Computed values

compound & symmetry & case & functional & remark & result \\
\hline
Ni3Ga & I4/mmm & -0.75% [110] uniaxial strain & SOGGA11 & - & Fermi velocity averaged over the Fermi surface 1.602 10⁵ m/s; energy difference ΔE with respect to the unstrained lattice 0.437 meV per atom; uniaxial stress (tension positive) -0.890 GPa \\
Ga & R-3m & - & HSE12s & doubtful & Fermi velocity averaged over the Fermi surface 15.11 10⁵ m/s \\